Simulation summary

Task: estimate the r²SCAN result for hexagonal Sn$_{2}$NiZr$_{6}$ in No. 189.
Answer: unscreened Drude plasma frequency ħω_p 3.66 eV, minimum unscreened plasma energy over polarizations 2.09 eV, energy of the lowest-lying plasmon 16.23 eV, solar absorptivity of the opaque material 45 %, fraction of daylight transmitted by a 10-nm-thick film 28 % and hyperbolic bandwidth 0.00 eV

Task: estimate the r2SCAN+rVV10 result for rhombohedral Sn$_{2}$HgAs$_{2}$ in No. 166.
Answer: unscreened Drude plasma frequency ħω_p 5.51 eV, minimum unscreened plasma energy over polarizations 4.73 eV, energy of the lowest-lying plasmon 13.86 eV, solar absorptivity of the opaque material 41 %, fraction of daylight transmitted by a 10-nm-thick film 12 % and hyperbolic bandwidth 0.00 eV

Task: estimate the r²SCAN result for hexagonal InAuMg in No. 189.
Answer: unscreened Drude plasma frequency ħω_p 5.91 eV, minimum unscreened plasma energy over polarizations 5.76 eV, energy of the lowest-lying plasmon 11.00 eV, localised surface plasmon Q factor (−ε$_{1}$/ε$_{2}$) for 633 nm light 0.51, solar absorptivity of the opaque material 26 % and fraction of daylight transmitted by a 10-nm-thick film 19 %

Task: estimate the r²SCAN result for Sc6GeP2Te3 in C2/m.
Answer: unscreened Drude plasma frequency ħω_p 3.27 eV, minimum unscreened plasma energy over polarizations 2.19 eV, energy of the lowest-lying plasmon 16.94 eV, solar absorptivity of the opaque material 61 %, fraction of daylight transmitted by a 10-nm-thick film 40 % and hyperbolic bandwidth 0.23 eV

Task: estimate the r²SCAN result for rhombohedral GaZnAuMg in No. 160.
Answer: unscreened Drude plasma frequency ħω_p 7.39 eV, minimum unscreened plasma energy over polarizations 6.08 eV, energy of the lowest-lying plasmon 13.33 eV, localised surface plasmon Q factor (−ε$_{1}$/ε$_{2}$) for 633 nm light 0.65, solar absorptivity of the opaque material 29 % and fraction of daylight transmitted by a 10-nm-thick film 28 %

Q: What does r²SCAN give for Pd4Au5Zn in P4/mmm?
A: The unscreened Drude plasma frequency ħω_p is 6.02 eV, the minimum unscreened plasma energy over polarizations is 5.71 eV, the localised surface plasmon Q factor (−ε$_{1}$/ε$_{2}$) for 633 nm light is 0.64, the solar absorptivity of the opaque material is 32 %, the fraction of daylight transmitted by a 10-nm-thick film is 29 % and the hyperbolic bandwidth is 0.00 eV.

Task: estimate the r²SCAN result for tetragonal Cu$_{4}$CaSi$_{2}$ in No. 140.
Answer: unscreened Drude plasma frequency ħω_p 5.26 eV, minimum unscreened plasma energy over polarizations 5.06 eV, energy of the lowest-lying plasmon 15.27 eV, solar absorptivity of the opaque material 45 %, fraction of daylight transmitted by a 10-nm-thick film 34 % and hyperbolic bandwidth 0.00 eV

Q: What does r²SCAN give for rhombohedral In$_{4}$AuPt$_{2}$ in No. 166?
A: The unscreened Drude plasma frequency ħω_p is 6.46 eV, the minimum unscreened plasma energy over polarizations is 5.65 eV, the energy of the lowest-lying plasmon is 10.20 eV, the localised surface plasmon Q factor (−ε$_{1}$/ε$_{2}$) for 633 nm light is 0.91, the solar absorptivity of the opaque material is 29 % and the fraction of daylight transmitted by a 10-nm-thick film is 36 %.